DFT results

[DD-RSH-CAM] ordered AlSb0.5As0.5 (space group No. 115), Ge_Sb defect, an ordered alloy: r_min(Ge–Al), charge state q = 0 = 2.47 Å, off-center displacement of Ge (charge state 0) = 0.09 Å, r_min(Ge–Al), charge state q = -1 = 2.45 Å, off-center displacement of Ge (charge state -1) = 0.00 Å